{"compound": "In3GaP4", "space_group": "P-43m", "system": "(210) surface, ending in half a plane of P over 2 In and, on the other side, ending in half a plane of P over P and InGa", "method": "r2SCAN meta-GGA", "surface energy averaged over both terminations [J/m²]": 1.01, "half the trace of the mean surface stress tensor (tensile positive) [N/m]": 1.1}
{"compound": "ZrCr2", "space_group": "I41/amd", "system": "(101) surface, ending in 3 Cr over Zr and, on the other side, ending in Zr over Cr", "method": "r2SCAN meta-GGA", "surface energy averaged over both terminations [J/m²]": 2.03, "half the trace of the mean surface stress tensor (tensile positive) [N/m]": 0.0}
{"compound": "Mn2Co21B6", "space_group": "Fm-3m", "system": "(111) surface, ending in 7 Co over Co and, on the other side, ending in Co over Mn", "method": "r2SCAN meta-GGA", "surface energy averaged over both terminations [J/m²]": 2.41, "half the trace of the mean surface stress tensor (tensile positive) [N/m]": 2.2}
{"compound": "BaCu2SnS4", "space_group": "P3121, #152", "system": "(10-10) surface plane, top layer half a plane of S, then Sn, S and Cu and, on the other side, top layer half a plane of S, then S and CuS", "method": "r2SCAN meta-GGA", "surface energy averaged over both terminations [J/m²]": 0.56, "half the trace of the mean surface stress tensor (tensile positive) [N/m]": 0.2}
{"compound": "Co2Ta9S6", "space_group": "P-62m", "system": "(10-11) surface, ending in Ta over S and, on the other side, ending in Co over TaS", "method": "r2SCAN meta-GGA", "surface energy averaged over both terminations [J/m²]": 1.95, "half the trace of the mean surface stress tensor (tensile positive) [N/m]": 1.0}
{"compound": "Ti3AlC4", "space_group": "Pm-3m, #221", "system": "(210) surface plane, top layer half a plane of Ti2C2, then TiAlC2", "method": "r2SCAN meta-GGA", "surface energy averaged over both terminations [J/m²]": 2.15, "half the trace of the mean surface stress tensor (tensile positive) [N/m]": 2.2}
{"compound": "LaMnIrSi2", "space_group": "I-4m2, #119", "system": "(103) surface plane, top layer half a plane of Mn, then Ir and, on the other side, top layer half a plane of Mn, then Si", "method": "r2SCAN meta-GGA", "surface energy averaged over both terminations [J/m²]": 1.47, "half the trace of the mean surface stress tensor (tensile positive) [N/m]": 0.7}
{"compound": "HoAu3Al7", "space_group": "R-3c, #167", "system": "(0001) surface plane, top layer Ho, then 3 Al and, on the other side, top layer 3 Al, then Au3Al", "method": "r2SCAN meta-GGA", "surface energy averaged over both terminations [J/m²]": 1.64, "half the trace of the mean surface stress tensor (tensile positive) [N/m]": 1.3}
{"compound": "Ga3Al2P3S3", "space_group": "Pmm2, #25", "system": "(010) surface plane, top layer S, then Al and, on the other side, top layer GaP, then GaP and GaP", "method": "r2SCAN meta-GGA", "surface energy averaged over both terminations [J/m²]": 0.78, "energy of filled surface states above the top of the valence band [eV]": 0.12, "empty surface state depth below E_C [eV]": 0.82, "half the trace of the mean surface stress tensor (tensile positive) [N/m]": 0.7}
{"compound": "Ta2CrB2", "space_group": "P4/mbm, #127", "system": "(110) surface plane, top layer half a plane of B, then Ta and, on the other side, top layer half a plane of B, then Ta2B2", "method": "r2SCAN meta-GGA", "surface energy averaged over both terminations [J/m²]": 4.01, "half the trace of the mean surface stress tensor (tensile positive) [N/m]": 3.9}
{"compound": "Cu2Sb-type MnFeAs", "system": "(001) surface plane, top layer Mn, then As", "method": "r2SCAN meta-GGA", "surface energy averaged over both terminations [J/m²]": 0.87, "half the trace of the mean surface stress tensor (tensile positive) [N/m]": 0.9}
{"compound": "MnPt", "space_group": "P4/mmm, #123", "system": "(100) surface plane, top layer Pt, then Mn and, on the other side, top layer Mn, then Pt", "method": "r2SCAN meta-GGA", "surface energy averaged over both terminations [J/m²]": 2.19, "half the trace of the mean surface stress tensor (tensile positive) [N/m]": 1.1}
{"compound": "Mg2Te3O8", "space_group": "C2/c, #15", "system": "(100) surface plane, top layer O, then Te", "method": "r2SCAN meta-GGA", "surface energy averaged over both terminations [J/m²]": 0.52, "half the trace of the mean surface stress tensor (tensile positive) [N/m]": 0.2}
{"compound": "NiNb3Se6", "space_group": "P6322", "system": "(0001) surface, ending in Ni over 3 Se and, on the other side, ending in 3 Se over 3 Nb", "method": "r2SCAN meta-GGA", "surface energy averaged over both terminations [J/m²]": 0.47, "half the trace of the mean surface stress tensor (tensile positive) [N/m]": -0.1}
{"compound": "GdBe13", "space_group": "Fm-3c, #226", "system": "(100) surface plane, top layer Gd, then 2 Be and, on the other side, top layer 2 Be, then 2 Be and 5 Be", "method": "r2SCAN meta-GGA", "surface energy averaged over both terminations [J/m²]": 2.31, "half the trace of the mean surface stress tensor (tensile positive) [N/m]": 1.6}
{"compound": "Bi2FeO6", "space_group": "P42/mnm, #136", "system": "(101) surface plane, top layer FeO, then O and, on the other side, top layer O, then BiO and BiO", "method": "r2SCAN meta-GGA", "surface energy averaged over both terminations [J/m²]": 0.69, "half the trace of the mean surface stress tensor (tensile positive) [N/m]": -0.1}